With one-shot HSE06 on r2SCAN+rVV10 orbitals and geometries, we obtain for a free-standing (110) film of 6 cation layers cut from tetragonal (P42/nmc) HfO2 (indexed on a 3.6 × 3.6 × 5.2 Å cell, at -1.5% biaxial strain, bare) (remark: not checked against measurements; it may have no barrier to the lower form; only metastable) an E_surf (mean of both faces, relative to the equally strained crystal) of 1.75 J m⁻² and an energy with respect to strain-free monoclinic bulk (P21/c) of 639.8 meV per cation.
Calculations on a free-standing (110) slab of monoclinic (P21/c) ZrO₂ with 8 cation layers (1 HF(ads) per side per cell, cell area 39 Å²) with LDA on r2SCAN+rVV10 geometries (remark: not checked against measurements) yield an E_surf (mean of both faces, relative to the crystal and free HF at 0 K) of 0.54 J m⁻², a relative energy (references: bulk monoclinic P21/c and free HF, 0 K) of 163.3 meV per cation and an adsorption energy per HF relative to the bare film (negative if favorable) of -2.454 eV.
Calculations on a free-standing (100) slab of monoclinic (P21/c) Hf₀.₅Zr₀.₅O₂ with 6 cation layers (alternating Hf/Zr planes, under +3% in-plane biaxial strain, no adsorbates) with HSE06 on r2SCAN+rVV10 geometries (remark: not checked against measurements) yield an E_surf (mean of both faces, relative to the equally strained crystal) of 1.60 J m⁻², an energy with respect to strain-free monoclinic bulk (P21/c) of 560.6 meV per cation, a bulk energy change from the unstrained monoclinic (P21/c) phase to the parent crystal at the slab's strain of 76.6 meV per cation and an abs. face-to-face vacuum-level offset of 0.00 eV.